DFT results

| Formula | Space group | Functional | Remark | Result |
|---|---|---|---|---|
| Li2Nb4O11 | C2/m | r2SCAN+rVV10 | has imaginary modes | most imaginary phonon frequency -160 cm-1; highest phonon frequency 969 cm-1; highest longitudinal phonon frequency at gamma 967 cm-1 |
| Mg3Ta2O8 (magnesium tantalum oxide) | Cmce | DFT-r2SCAN | - | cohesive energy with spin-orbit coupling 6.33 eV/atom |